Simulation summary

r2SCAN meta-GGA run on Bi2ZnO6 in P42/mnm finished: bulk modulus = 148 GPa